When Nb on Ti's site in alpha-TiNBr (space group Pmmn) is calculated with r2SCAN+rVV10 with HSE06 band edges (remark: further charges may be stable), the (+/0) charge transition level below the CBM is 0.01 eV.
We ran HSE on In on the Zn site (In_Zn) in wurtzite ZnO (space group P63mc) (remark: further charges may be stable) and found that its (+/0) charge transition level below the CBM is 0.03 eV. In the lab, ZnO (P63mc) shows a defect level below the conduction band of 63 meV (for In, donor, dilute limit).
When Ta on the Si site (Ta_Si) in beta-SiC is calculated with HSE (remark: further charges may be stable), the (+/0) charge transition level below the CBM is 0.04 eV.
When Au at an interstitial site (Au_i) in ZB InP is calculated with HSE, the (+/0) charge transition level below the CBM is 0.00 eV.